Calculated properties

(0001)-oriented Ca3Mg4 surface [P63/m], 10.9 Å film by rMS-RPBEl → WF 3.11 eV
(100)-oriented ScW surface [P4/nmm], 11.2 Å film by r2SCAN meta-GGA → WF 3.51 eV
TaNbP2 [Pc], (010) surface, 4.7 Å film by DFT (PBEsol) (remark: doubtful) → WF 4.68 eV
(110)-oriented MgMnAu2 surface [P4/mmm], 9.1 Å film by BLYP → WF 3.50 eV
Nb2Au, (100) film, about 8 Å thick, with Zr for the outermost Nb by DFT (PBEsol) → WF 3.62 eV
(100)-oriented HfNbAg surface [P4/nmm], 8.5 Å film by GAM → WF 3.56 eV
HfTiNbSn, film, in (110) orientation,, about 12 Å thick, with Pb for the outermost Sn by HSE06 hybrid DFT → WF 4.41 eV
Hf3RhCo2Al3, film, in (10-10) orientation,, about 12 Å thick (on the ordered crystal's own axes), with Nb for the outermost Hf by HSE06 hybrid DFT → WF 4.25 eV
(100)-oriented Hf2CrSi2 surface [P4/mbm], 9.6 Å film by HSE06 hybrid DFT (remark: doubtful) → WF 3.67 eV
TaRh4Al5 [P4/mmm], (110) surface, 4.2 Å film by SG4 → WF 4.52 eV
(11-20)-oriented Co2PdNi surface [P-6m2], 5.1 Å film by r2SCAN meta-GGA → WF 4.49 eV
Ti4SnN2O [P-6m2], (11-20) surface, 6.1 Å film by HISS → WF 3.55 eV
MgYAl4 [P-3m1], (10-10) surface, 9.5 Å film by GAM → WF 3.36 eV
(110)-oriented La2IrPd surface [Fm-3m], 7.6 Å film by DFT (PBEsol) → WF 3.03 eV
(100)-oriented CaLaZn surface [I4mm], 3.6 Å film by DFT (PBEsol) → WF 2.94 eV
(100)-oriented V2RhGa surface [I4/mmm], 6.2 Å film by DFT (PBEsol) → WF 4.63 eV
Ti3Ni2 [P4/mmm], (101) surface, 8.7 Å film by DFT (PBEsol) → WF 4.09 eV
(001)-oriented ZrNiGe surface [Pnma], 7.3 Å film by HSE06 hybrid DFT → WF 3.37 eV
ScZrGa4 [Imm2], (010) surface, 13.1 Å film by r2SCAN meta-GGA → WF 4.35 eV
(101)-oriented Ni5Cu surface [P4/mmm], 4.8 Å film by DFT-LDA → WF 4.78 eV
(110)-oriented orthorhombic WP surface, 8.4 Å film by r2SCAN meta-GGA → WF 4.67 eV
(100)-oriented Cd5SSe4 surface [Immm], 7.9 Å film by DFT-LDA → WF 5.23 eV
Mg4PdBi, film, in (001) orientation,, about 10 Å thick (on the ordered crystal's own axes) by MS1 → WF 3.68 eV
LaYAgAl [F-43m], (110) surface, 7.8 Å film by DFT (PBEsol) (remark: doubtful: the cell's symmetry or starting geometry may have kept it from a lower structure) → WF 3.39 eV
(001)-oriented Ag4Cu surface [C2/m], 11.4 Å film by HSE06 hybrid DFT (remark: doubtful: the k-mesh, or the interpolation on it, may be too coarse) → WF 4.06 eV
Cu2SnBr6, neutral Br vacancy in a sheet, 36-atom cell by DFT (PBEsol) → WF 5.55 eV
(10-11)-oriented Mg8LaSb6 surface [R-3], 13.3 Å film by WC → WF 3.67 eV
(11-20)-oriented BaCaF2 surface [R-3m], 10.9 Å film by DFT (PBEsol) (remark: doubtful) → WF 2.13 eV
(110)-oriented MgAu2Sn surface [Fm-3m], 9.5 Å film by DFT (PBEsol) → WF 4.32 eV
WAgCu, film, in (100) orientation,, about 11 Å thick, with Ni for the outermost Ag by AM05 → WF 4.19 eV
(010)-oriented PdAuBi4 surface [P21/c], 6.8 Å film by HSE06 hybrid DFT → WF 4.16 eV
(100)-oriented CaRu2CP surface [Cmcm], 7.5 Å film by r2SCAN meta-GGA → WF 3.94 eV